Computed values

interstitially incorporated H close to where the SiO2 film meets the 4H-SiC(1-100) substrate, 1.8 Å into the 4H-SiC from interface 2, bonded to 1 Si at charge +1, bonded to 1 Si at charge -1 by r2SCAN (remark: one site in one model; shallow levels aren't counted; includes a wider rearrangement of the stack; involves a charge that breaks a bond of the interface's own; the defect moves or rebonds away from this site) → favored charge state with the Fermi energy at the 4H-SiC VBM 1 e, stable charge state at the CBM of 4H-SiC -1 e